reconstructed clean β-Si₃N₄(0001) surface after replacement of 0.7 N atoms per nm² with 3 F each, reaction N(surface) + 3 HF(g) → 3 F(surface) + NH3(g), 1.50 nm² cell
functional: r²SCAN+rVV10
remark: not checked against measurements; a rebuilt layer, which a real surface needn't reach; its edge-sharing tetrahedra may be unusually reactive
coverage-averaged reaction energy, 0 → this coverage: -8.34 eV